Computed values

When monoclinic SbO(PO4) (C2/c, monoclinic) is calculated with r²SCAN, the m_h* (31° from c) is 3.3 m_e, the hole effective mass at 31° from the normal to the bc plane is 4.0 m_e and the hole effective mass along the b axis is 12 m_e.